First-principles data

MoWGe4, thin film exposing the (110) face, about 9 Å thick, with V for the outermost Mo
functional: HSE06
calculated band gap: 0.00 eV

HgK2Cs2Sb2 (No. 166), (11-20) surface, 12.2 Å film
functional: HSE06
calculated direct gap Eg,dir: 1.134 eV

Mo3Ge4Si2 (No. 12), gallium-on-germanium substitution (Ga_Ge) (next to 3 Ge, 5 Mo and 2 Si), 1 in 12
functional: r2SCAN+SOC
DOS within ~0.4 eV of EF: 0.226 states/eV per atom

HgMg2S3 (No. 43), (010) surface, 18.2 Å film
functional: r²SCAN
surface energy γ: 0.47 J/m²